First-principles data

Q: What does r2SCAN+U shifted to the HSE06 gap give for VWO4 (P-1)?
A: The calculated optical absorption onset relative to Eg is 0.14 eV, the direct-transition absorption onset at α = 10 × 10⁴ cm⁻¹ is 1.83 eV, the direct contribution to the absorption coefficient at 589 nm is 8.3 per μm and the ideal solar cell efficiency for a 0.5 μm thick absorber with direct absorption only is 29.7 %.

Task: estimate the r2SCAN result for Zn3Ga2 (R-3m).
Answer: intraband plasma frequency 10.10 eV, r.m.s. Fermi speed 15.4 ×10⁵ m/s, product of electrical resistivity ρ and carrier mean free path λ 7.77 ×10⁻¹⁶ Ω m², lowest plasma frequency ωp 9.46 eV, maximum plasma frequency 10.40 eV and product of bulk resistivity and mean free path (ρ0λ) along the optimal axis 7.31 ×10⁻¹⁶ Ω m²

Q: What does r2SCAN give for LiRh2Ge (Fm-3m)?
A: The wavelength of the dip in reflectivity is 410 nm and the dip reflectivity R_dip is 40 %.

Task: estimate the r2SCAN+rVV10 result for BaZrSeS2 (P4/mmm).
Answer: electric field gradient (EFG) Vzz at barium nuclei 1.24 ×10²¹ V/m², barium electric field gradient (EFG) asymmetry parameter 0.00, magnitude of e²qQ/h at the Ba site 7.08 MHz, highest zero-field quadrupole resonance frequency of the Ba nuclei 3.54 MHz, electric field gradient (EFG) Vzz at zirconium nuclei 5.19 ×10²¹ V/m² and zirconium electric field gradient (EFG) asymmetry parameter 0.00

Q: What does r2SCAN give for Mg4Ir2Au (I4/mmm)?
A: The iridium 5d density of states at the Fermi energy per eV per iridium atom is 0.36 and the gold 5d density of states at the Fermi energy per eV per gold atom is 0.079.

Task: estimate the r2SCAN result for Ca2YAu2 (P4/mbm).
Answer: distance between nearest gold atoms 2.95 Å, NN Y–Au separation 3.02 Å and NN Ca–Au separation 3.12 Å

Task: estimate the r2SCAN+rVV10 shifted to the HSE06 gap result for Sn4SF6 (Cmc21).
Answer: direct-transition absorption onset at α = 1 × 10⁴ cm⁻¹ 3.21 eV, calculated optical absorption onset relative to Eg 0.02 eV, direct-transition absorption onset at α = 10 × 10⁴ cm⁻¹ 3.89 eV, direct contribution to the absorption coefficient at 589 nm 0.00 per μm and ideal solar cell efficiency for a 0.5 μm thick absorber with direct absorption only 2.7 %

Q: What does r2SCAN+rVV10 give for BaSnAs2 (I-42d)?
A: The volume per atom is 31 A^3/atom.

Q: What does r2SCAN give for Ni5IrGa6 (C2/m)?
A: The nickel 3d occupation number per atom is 8.9, the occupied Ni 3d band centre relative to EF is -2.20 eV, the iridium 5d occupation number per atom is 8.1, the occupied Ir 5d band centre relative to EF is -3.53 eV, the gallium 4s occupation number per atom is 1.0 and the occupied Ga 4s band centre relative to EF is -8.06 eV.

Task: estimate the r2SCAN result for BaTiSi2O7 (C2).
Answer: NN Si–O separation 1.60 Å, NN Ti–O separation 1.89 Å and NN Ba–O separation 2.50 Å

Q: What does r2SCAN give for Zr3NiRh2Ga3 (P-62m)?
A: The interband imaginary permittivity ε″ at 0.5 eV is 42, the interband imaginary permittivity ε″ at 0.75 eV is 17, the interband imaginary permittivity ε″ at 1 eV is 24, the interband imaginary permittivity ε″ at 1.25 eV is 32, the interband imaginary permittivity ε″ at 1.5 eV is 30 and the interband imaginary permittivity ε″ at 2 eV is 27.

Task: estimate the r2SCAN result for La3Pd3Ge8 (C2/m).
Answer: interband imaginary permittivity ε″ at 3 eV 14 and interband imaginary permittivity ε″ at 5 eV 8.8

Q: What does r2SCAN+rVV10 give for FrSc5Se8 (C2/m)?
A: The ⟨q_Bader⟩(Fr) is 0.83 e, the ⟨q_Bader⟩(Sc) is 1.80 e and the ⟨q_Bader⟩(Se) is -1.23 e.

Q: What does r2SCAN+rVV10 shifted to the HSE06 gap give for RbSbP2S6 (P21)?
A: The RI at 589 nm (along b) is 2.48, the refractive index at 589 nm for light polarized at 29° to a is 2.55 and the refractive index n for 589 nm light polarised at 31° to the c axis is 2.68.

Q: What does r2SCAN+rVV10 give for Ba2MgAlTe5 (Cmc21)?
A: The occupied Te 5p band centre relative to EF is -1.48 eV.

Task: estimate the r2SCAN result for TaCoNi6 (P4/mmm).
Answer: distance between nearest nickel atoms 2.48 Å, NN Co–Ni separation 2.49 Å and NN Ta–Ni separation 2.53 Å

Q: What does r2SCAN give for AgMnIn4S8 (R3m)?
A: The logarithmic derivative of the magnetic moment with respect to volume is 0.46 and the bulk modulus (K) is 72.9 GPa.

Task: estimate the r2SCAN result for Mg3PtGa3 (C2/m).
Answer: hyperbolic spectral bandwidth Δ(ħω) 0.00 eV and mean interband ε″ (800–2500 nm) 47

Q: What does HSE06 give for Mg2(O2)F5 (Cmmm)?
A: The largest sphere-integrated O moment magnitude is 0.28 Bohr magnetons.

Task: estimate the r2SCAN+rVV10 result for Ni3PtTe8 (C2/m).
Answer: NN Ni–Te separation 2.57 Å and NN Pt–Te separation 2.67 Å

Task: estimate the r2SCAN+rVV10 result for SrFeC (P4/nmm).
Answer: real part of the dielectric constant at a wavelength of 633 nm -1.2 and dielectric loss factor ε″ at 633 nm wavelength 15

Task: estimate the r2SCAN result for Ta3Rh5 (Cmmm).
Answer: 450 nm reflectance 55 %, 550 nm reflectance 54 %, 633 nm reflectance 55 % and 650 nm reflectance 55 %

Task: estimate the r2SCAN result for Rh5Zn4Al (P4/mmm).
Answer: volume per atom 13 A^3/atom

Q: What does r2SCAN+SOC give for CuAu-I ordered In0.5Ga0.5As?
A: The SOC-corrected r2SCAN band gap is 0.27 eV.
Measurements on In0.5Ga0.5As (alloy, F-43m) find a band gap of 0.72 eV (polycrystal, 300 K, direct, n = 5e16 to 2.5e18 cm-3, photoconductivity).